DFT results

fluorinated hexagonal (wurtzite) ZnO(10$\bar{1}$0) with a surface F density of 11.9 nm⁻², surface Zn atom (bonded to 3 O, and to Cl of the adsorbate; 2.6 Å below the adsorbate-free surface's top heavy atom) beside reacted TiCl4 (split into Cl3Ti (on F, O and Zn) and Cl (on Zn)), adsorption density 0.75 nm⁻² / PBEsol ΔSCF on r2SCAN+rVV10 geometries (remark: its lab check passed, but had no case like this; the surface is metastable, as it has a lower form; its calibration, in a metal, may not carry over; other products may be lower) / Zn 2p3/2 binding energy (referenced to the vacuum level of the adsorbate-free surface, calibrated to one measured line): 1027.91 eV